We ran DFT-r2SCAN on the Mn_Al-H_i pair in aluminium in No. 225 (cell with 108 lattice sites, defect–defect distance 1.73 Å, 3 bridging host atoms, H 3-fold coordinated to Al) and found that its shortest H-Al distance is 1.85 Å.

When one H atom captured by the Ta monovacancy in Ta2AlC in No. 194 (H with 1 Al and 2 Ta neighbors) is calculated with DFT-r2SCAN, the shortest H-Al distance is 1.72 Å, the shortest H-Ta distance is 1.96 Å, the distance of H from the nearest ideal Al site (an occupied one) is 1.63 Å and the distance of H from the nearest vacated Ta site is 1.7 Å.

We ran DFT-r2SCAN on H interstitial migration in titanium monoaluminide in No. 123 (H surrounded by 2 Al and 1 Ti at the rate-determining saddle point for three-dimensional diffusion) (remark: run without spin, though r2SCAN would give the crystal moments) and found that its shortest H-Al distance is 1.73 Å, its shortest H-Ti distance is 1.83 Å, its distance of H from the nearest ideal Al site is 1.57 Å and its length of H's hop is 1.71 Å.